Simulation summary

LiCdGa2 (P2/m) by MACE-MPA-0 (machine-learned potential) => minimum optical phonon frequency ω_min at the Γ point (imaginary modes negative) 39.26 cm^-1
tetragonal ordered Sb₀.₅As₂.₅Ga₂ (No. 82) by DFT (PBEsol) => minimum optical phonon frequency ω_min at the Γ point (imaginary modes negative) 60.74 cm^-1
tetragonal ordered Sn₀.₁₂₅Si₀.₃₇₅Ge₀.₅ (No. 115), -0.8% uniaxial deformation along [001] by PET-MAD-S 1.6 (machine-learned potential) => minimum optical phonon frequency ω_min at the Γ point (imaginary modes negative) 60.43 cm^-1
kesterite Cu₂ZnSnS₄ by DFT (PBE) => minimum optical phonon frequency ω_min at the Γ point (imaginary modes negative) 75.03 cm^-1
rhombohedral ordered Zr₁.₅Ti₁.₅Hg (No. 155) by PET-OMat-S (machine-learned potential) => minimum optical phonon frequency ω_min at the Γ point (imaginary modes negative) 82.77 cm^-1
trigonal GeBi₄Te₇ (No. 164), pressure: 4 GPa by r²SCAN+rVV10 => minimum optical phonon frequency ω_min at the Γ point (imaginary modes negative) 22.12 cm^-1
hexagonal ZrSiC₂ (No. 187) by DFT-LDA => minimum optical phonon frequency ω_min at the Γ point (imaginary modes negative) -382.0 cm^-1
CuAu-ordered In₀.₅Ga₀.₅P (No. 115) by PBE+D3(BJ) => minimum optical phonon frequency ω_min at the Γ point (imaginary modes negative) 76.82 cm^-1
Ga2Ru (P4/mmm) by DFT (PBE) => minimum optical phonon frequency ω_min at the Γ point (imaginary modes negative) 119.0 cm^-1
cubic TiS₂ (No. 227), at the lattice parameters of SnS₂ by SevenNet-0 (machine-learned potential) => minimum optical phonon frequency ω_min at the Γ point (imaginary modes negative) -119.3 cm^-1
tetragonal K₂CdF₂Cl₂ (No. 123) by SevenNet-l3i5+D3(BJ) (machine-learned potential) => minimum optical phonon frequency ω_min at the Γ point (imaginary modes negative) 55.58 cm^-1
cubic NbO (No. 221), under biaxial strain of +2% in the (001) plane by DFT (PBE) => minimum optical phonon frequency ω_min at the Γ point (imaginary modes negative) 121.8 cm^-1
LaTiPt2 (Fm-3m) by DFT (r2SCAN) (remark: not the ground state) => minimum optical phonon frequency ω_min at the Γ point (imaginary modes negative) 32.89 cm^-1
Sn2STe (P4/mmm), at 2 GPa by RPBE => minimum optical phonon frequency ω_min at the Γ point (imaginary modes negative) -113.6 cm^-1
tetragonal ordered Zn₀.₈Cd₀.₂S (No. 119) by DFT (PBEsol) => minimum optical phonon frequency ω_min at the Γ point (imaginary modes negative) 55.22 cm^-1
trigonal ordered Ge₀.₂₅Si₀.₇₅ (No. 156), under biaxial strain of +1.5% in the (0001) plane by DFT (r2SCAN) => minimum optical phonon frequency ω_min at the Γ point (imaginary modes negative) 94.13 cm^-1